First-principles data

According to HSE06, the (Oᵢ–Oᵢ) defect complex in α-Al₂O₃ [R3̄c] (charge -1, spin 1/2, about C1 symmetry, nucleus: O with 3 Al at 1.85 to 1.91 Å and 1 O at 1.90 Å, part of the defect and with the most spin) (remark: this charge is never the stable one) has a net p spin on the atom (in its PAW sphere) of 0.417 electrons.